Calculations on Cs2TlAlCl6 (Fm-3m, cubic) (under biaxial strain of -0.75% in the (111) plane) with GGA-PBEsol (remark: doubtful) yield an electron band mass of 0.41 m0.

Calculations on ZnCd3TeSe3 (R3m, rhombohedral) with GGA-PBEsol (remark: without LO-TO splitting) yield a highest optical phonon frequency at Γ of 192 cm-1.